Computed values

Crystal  Symmetry  Case  Theory  Remark  Result
ZnSiAsP  I2₁2₁2₁  Zn vacancy defect  r2SCAN with HSE06 band edges  further charges may be stable  transition level (2-/2+) above E_v 0.26 eV; transition level (2-/2+) below E_c 1.56 eV
Mo₃BaO₁₀  P2₁/c  Y-on-Ba substitution  r2SCAN with HSE06 band edges  further charges may be stable  donor level (0/+) above E_v 3.16 eV; donor level (0/+) below E_c 0.60 eV
Y₃ONS₂  C2/m  N antisite on the S site, Wyckoff 4i, at 0.22 0 0.15 in direct coordinates  r2SCAN with HSE06 band edges  -  acceptor level (-/0) above E_v 0.91 eV; acceptor level (-/0) below E_c 2.33 eV
NZP-type SrZr₄P₆O₂₄  -  Cl-on-O substitution, site (0.06, 0.22, 0.4), multiplicity 18, Wyckoff letter f  HSE06  -  transition level (-/+) above E_v 4.36 eV; transition level (-/+) below E_c 2.06 eV
AgLa₃SiS₇  P6₃  S vacancy defect, 6c (0.12, 0.59, 0.77)  DD-RSH-CAM  further charges may be stable  transition level (0/2+) above E_v 1.88 eV; transition level (0/2+) below E_c 1.21 eV
alpha-Al2O3  R-3c  N on O's site next to Y on Al's site  HSE06  N_O–Y_Al(+4) may not be converged; the host may rearrange around N_O–Y_Al(+3); the host may rearrange around N_O–Y_Al(+4)  transition level (3+/4+) above E_v 0.46 eV; transition level (3+/4+) below E_c 7.65 eV
scheelite NbYO₄  -  Nb antisite on the Y site  DD-RSH-CAM  -  double donor level (+/2+) above E_v 3.86 eV; double donor level (+/2+) below E_c 2.77 eV; donor level (0/+) above E_v 4.68 eV; donor level (0/+) below E_c 1.95 eV; acceptor level (-/0) above E_v 5.75 eV; acceptor level (-/0) below E_c 0.88 eV
AlCdAsSe  R3m  Se vacancy defect  r2SCAN+rVV10 with HSE06 band edges  -  transition level (0/2+) above E_v 0.39 eV; transition level (0/2+) below E_c 1.61 eV
ZnCdMg₂O₄  I4̄2m  O vacancy defect  HSE06  further charges may be stable  double donor level (+/2+) above E_v 1.59 eV; double donor level (+/2+) below E_c 1.40 eV; donor level (0/+) above E_v 1.76 eV; donor level (0/+) below E_c 1.22 eV
gittinsite (ZrCaSi₂O₇)  -  N-on-O substitution, 2b (0, 0.23, 0.5)  r2SCAN with HSE06 band edges  -  donor level (0/+) above E_v 1.38 eV; donor level (0/+) below E_c 5.22 eV; acceptor level (-/0) above E_v 2.52 eV; acceptor level (-/0) below E_c 4.08 eV
InCuSiS₄  I4̄  Ni-on-Cu substitution  r2SCAN with HSE06 band edges  -  donor level (0/+) above E_v 1.07 eV; donor level (0/+) below E_c 1.65 eV; acceptor level (-/0) above E_v 2.32 eV; acceptor level (-/0) below E_c 0.40 eV
In6TeO12  R-3  N on O's site, site 18f at 0.03 0.18 0.88  HSE06  -  donor level (0/+) above E_v 1.09 eV; donor level (0/+) below E_c 1.78 eV; acceptor level (-/0) above E_v 2.04 eV; acceptor level (-/0) below E_c 0.83 eV